Calculated properties

N on O's site in CaGeO3 wollastonite [P-1] (site 2i at 0.26 0.32 0.27) was studied in r²SCAN with HSE06 band edges (remark: further charges may be stable), where its zero-phonon line for hole capture in charge state -1 equals 2.82 eV, its lattice relaxation energy for hole capture by the -1 charge state equals 1.14 eV, its average phonon energy for hole capture in charge state -1 equals 59 meV, its lower bound on the HR factor for hole capture at charge -1 equals 19.4, its ΔEb (classical, nonradiative hole capture, q = -1) equals 0.61 eV and its luminescence peak if a centre of charge -1 captures a hole radiatively equals 1.68 eV.
The Zn vacancy in stannite CuZn2GaSe4 (at the defect's most favorable μ limit) was studied in r²SCAN with HSE06 band edges (remark: further charges may be stable), where its formation energy for EF in the middle of the band gap equals 0.59 eV.